Simulation summary

Task: estimate the rev-vdW-DF2 result for the reaction H2* + I* → HI* + H* on Al-terminated Al3Ti(110) precovered with 6.4 I per nm² (1.4 nm² cell) (remark: the layer has a lower arrangement that the search missed; the surface itself rearranges; a reactant or product has no intact minimum).
Answer: r‡(H–H), breaking bond 1.36 angstrom, H-I bond length in the transition state (forming bond) 1.71 angstrom, imaginary frequency of the transition state (magnitude, rigid slab) 18 cm⁻¹ and transition-state net Bader charge of the adsorbate -0.79 e